Simulation summary

crystal, space group, system, functional, volume per atom [Å^3/atom]
Bi₂Sc₆SbTe₃, C2/m, -4.5% (001) biaxial strain, PBEsol, 24.1